Simulation summary

* glassy InGaZnO4, In atom (with a share of the trapped electrons; neighbours O at 2.10, 2.12 and 2.15 Å; nearest metal Ga at 3.12 Å; 1.69 Å from the defect) at an O vacancy (charge 0; the missing O was bonded to 3 In and 1 Ga; nearest metals In at 1.7 Å, In at 2.2 Å, Ga at 2.2 Å, In at 2.3 Å and Ga at 3.5 Å): DFT (r2SCAN) (remark: not checked against measurements; a learned potential made the glass; it may ionize in a larger cell; with the core hole its sign may differ) initial-state In 1s core-level shift (CLS) from the mean In binding energy in the defect-free film 0.19 eV, In 1s BE shift (initial state only, same atom, defective minus pristine) 0.31 eV